Hf1 V3 (Fm3̄m) / DFT-PBEsol / Debye temperature ΘD from the average sound velocity 217.2 K